Computed values

(110)-oriented PtNi<sub>4</sub> surface (I4/m), 8.0 Å thick film
functional: PBEsol+DMFT
highest long-lived on-site d-electron moment in the paramagnetic (PM) phase: 0.776 Bohr magnetons
instantaneous d-shell moment (maximum over sites): 1.055 Bohr magnetons
mass enhancement m*/m: 2.611

Cu<sub>3</sub>VS<sub>2</sub>Te<sub>2</sub> (Cmm2)
functional: PBEsol+DMFT
highest long-lived on-site d-electron moment in the paramagnetic (PM) phase: 0.078 Bohr magnetons
instantaneous d-shell moment (maximum over sites): 1.797 Bohr magnetons

MoFeIr6 (P4/mmm)
functional: PBEsol+DMFT
remark: not the ground state
highest long-lived on-site d-electron moment in the paramagnetic (PM) phase: 2.182 Bohr magnetons
instantaneous d-shell moment (maximum over sites): 2.579 Bohr magnetons

MnAlSi (Pnma)
functional: PBEsol+DMFT
highest long-lived on-site d-electron moment in the paramagnetic (PM) phase: 0.038 Bohr magnetons
instantaneous d-shell moment (maximum over sites): 1.725 Bohr magnetons

La<sub>2</sub>RuSi (R3m)
functional: PBEsol+DMFT
highest long-lived on-site d-electron moment in the paramagnetic (PM) phase: 0.065 Bohr magnetons
instantaneous d-shell moment (maximum over sites): 1.479 Bohr magnetons

RuLaBa$_{2}$O$_{6}$ (Fm-3m, #225)
functional: PBEsol+DMFT
remark: not the ground state
highest long-lived on-site d-electron moment in the paramagnetic (PM) phase: 2.395 Bohr magnetons
instantaneous d-shell moment (maximum over sites): 2.707 Bohr magnetons

(11-20)-oriented InVSe<sub>2</sub> surface (P-6m2), 4.9 Å thick film
functional: PBEsol+DMFT
highest long-lived on-site d-electron moment in the paramagnetic (PM) phase: 0.438 Bohr magnetons
instantaneous d-shell moment (maximum over sites): 1.856 Bohr magnetons
mass enhancement m*/m: 1.284

Hf<sub>2</sub>Co<sub>6</sub>B, (111)-oriented film, thickness ≈ 9 Å, indices referred to the ordered cell, Ni substituted for the outermost Co
functional: PBEsol+DMFT
highest long-lived on-site d-electron moment in the paramagnetic (PM) phase: 0.240 Bohr magnetons
instantaneous d-shell moment (maximum over sites): 1.413 Bohr magnetons
mass enhancement m*/m: 1.491

Cr<sub>2</sub>Pd<sub>3</sub>Pt<sub>3</sub> (Fmmm)
functional: PBEsol+DMFT
highest long-lived on-site d-electron moment in the paramagnetic (PM) phase: 3.645 Bohr magnetons
instantaneous d-shell moment (maximum over sites): 3.861 Bohr magnetons

Ta<sub>2</sub>V<sub>2</sub>CN<sub>3</sub> (P3m1)
functional: PBEsol+DMFT
highest long-lived on-site d-electron moment in the paramagnetic (PM) phase: 0.386 Bohr magnetons
instantaneous d-shell moment (maximum over sites): 1.770 Bohr magnetons

FeGe<sub>2</sub> (I4/mcm), iron-site osmium, 1/8 substitution
functional: PBEsol+DMFT
highest long-lived on-site d-electron moment in the paramagnetic (PM) phase: 1.065 Bohr magnetons
instantaneous d-shell moment (maximum over sites): 1.929 Bohr magnetons

Fe<sub>2</sub>RhPd (P4/mmm), neutral vacant palladium site, supercell size: 32 atoms
functional: PBEsol+DMFT
highest long-lived on-site d-electron moment in the paramagnetic (PM) phase: 2.771 Bohr magnetons
instantaneous d-shell moment (maximum over sites): 2.940 Bohr magnetons